Calculated properties

| crystal | space group | theory | E_f [eV per atom] |
|---|---|---|---|
| Sc4Mn4Pb3Si | I4mm, No. 107 | DFT (r2SCAN) | -0.38 |
| HfZr2SnO8 | P-42m, No. 111 | DFT (r2SCAN) | -3.30 |